First-principles data

* low-cristobalite SiO2(101) (single-silanol coverage: 4.9 nm⁻²), band of the Si-O stretch of OH bonded to Hf and Si (one mode per cell) at the reacting site after the step Hf-O-H* + InMe3 → Hf-O-InMe2* + CH4 (earlier: HfCl4 binds at O-H and loses Cl as HCl, then H2O replaces the grafted group's Cl with OH, releasing HCl (three times)), 1.6 nm² cell: rev-vdW-DF2 (remark: such values missed their lab check in r2SCAN+rVV10; the product may have lower forms) harmonic frequency 829 cm⁻¹
* pristine β-Si3N4(0001), band of the N-C stretch of CH2 bonded to C and N (the 4th highest in wavenumber of 4 such; one mode per cell) at the reacting site after the step Hf(NEtMe)4 → Hf(NEtMe)3* + NEtMe*, 1.5 nm² cell: rev-vdW-DF2 (remark: such values missed their lab check in r2SCAN+rVV10; the product may have lower forms) harmonic frequency 802 cm⁻¹